DFT results

* Mg_3 on clean β-Si₃N₄(0001), most favorable lying-down configuration: r2SCAN+rVV10 (remark: the surface is metastable, as it has a lower form) shortest Mg-Mg bond length in the cluster 3.50 Å, min. distance to a surface nitrogen atom 2.08 Å, net Bader charge of the cluster 4.99 e, sum of the Hirshfeld spin moments of the cluster atoms 0.0 Bohr magnetons, cluster–substrate binding energy excluding the relaxation of the detached cluster (positive = bound) 10.00 eV
* a 6-atom Mg cluster on hydroxylated monoclinic HfO2(-111), with 2.3 terminal OH and 2.3 bridging OH per nm², lowest heaped or upright form: r2SCAN+rVV10 (remark: the program warned about an electronic state) shortest Mg-Mg bond length in the cluster 2.91 Å, min. distance to a surface oxygen atom 1.98 Å, sum of the Hirshfeld spin moments of the cluster atoms 1.0 Bohr magnetons, cluster–substrate binding energy excluding the relaxation of the detached cluster (positive = bound) 5.62 eV
* Mg_5 cluster on the clean GaAs(110) surface, most favorable lying-down configuration: r2SCAN+rVV10 (remark: the flat form isn't level) shortest Mg-Mg bond length in the cluster 3.27 Å, min. distance to a surface gallium atom 2.65 Å, net Bader charge of the cluster 6.13 e, sum of the Hirshfeld spin moments of the cluster atoms 0.0 Bohr magnetons, cluster–substrate binding energy excluding the relaxation of the detached cluster (positive = bound) 7.47 eV